DFT results

compound & system & method & remark & result \\
\hline
reaction MoCp(CO)2(NO)* → MoCp(CO)(NO)* + CO* on Mo(110) precovered with 1.7 (Cp) per nm² & 1.75 nm² cell & harmonic transition-state theory on rev-vdW-DF2 & this method missed its lab check on clean surfaces' barriers; may be too fast, as any rise to the separated fragments isn't counted & log10(reaction probability per collision from the gas) at 300 °C, site blocking by the layer ignored 0.0 \\
the reaction AlH3(N(CH3)3)* → AlH3* + N(CH3)3* on Ru(0001) precovered with 13.8 Al per nm² & 1.02 nm² cell & harmonic transition-state theory on rev-vdW-DF2 & this method missed its lab check on clean surfaces' barriers; the surface itself rearranges; no saddle, as the path falls straight to the products; may be too fast, as any rise to the separated fragments isn't counted & base-10 logarithm of the reactive sticking coefficient at 300 °C 0.0 \\